1. tetragonal RuTiSrBaO₆ in #123, 2:2 superlattice: LDA computed band gap 0.00 eV
2. WS₂, two-dimensional crystal, 180°-twisted bilayer, S-on-W stacking: LDA (VWN) computed band gap 1.41 eV
3. tetragonal ordered ZnTe₀.₂₅Se₀.₂₅S₀.₅ in #115, 1:1 superlattice: PBE (remark: doubtful) hole mass (harmonic mean over directions) 0.545 m_e
4. tetragonal TiCu₄S₄ in #121: PW91 computed band gap 1.42 eV
5. WSSe in Cm: PBE+D3(BJ) mean distance from W to its 6 nearest neighbours 2.472 Å
6. orthorhombic SnCsClI₂ in #47: r2SCAN (remark: doubtful: it includes the strain energy of another functional's geometry) energy of formation -1.30 eV/atom
7. TiSe₂, two-dimensional crystal: PBE+D3(BJ) lattice constant a 3.447 Å, mean distance to the nearest neighbour 2.569 Å, height between the outermost atoms 3.250 Å
8. monoclinic NiPdGeSi in #6: PET-OMat-S (machine-learned potential) volume 14.4 Å³/atom